Q: What does TASK give for C_O with added F near the a-SiO2/a-InGaZnO4 interface (within non-crystalline InGaZnO4, 1.7 Å from interface no. 1) (remark: one site in one model; one charge is only metastable; the passivant doesn't stay bonded at the defect; includes a wider rearrangement of the stack; an unsure charge correction; the same calculation in HSE06 missed its lab check)?
A: The Fermi level above the amorphous InGaZnO4 VBM at which charge states +3 and +2 have equal formation energy is 3.69 eV.

Task: estimate the TASK result for substitutional tungsten (W_Ga) near the interface in an amorphous Al2O3-on-InGaZnO4 stack, both layers amorphous (z = 0.6 Å into a-InGaZnO4 (z = 0 at interface 2), bonding neighbors: 5 O) (remark: one site in one model; the glass itself may hold the carrier; not converged with the cell's size; an unsure charge correction).
Answer: Fermi level above the amorphous InGaZnO4 VBM at which charge states +3 and +2 have equal formation energy 1.99 eV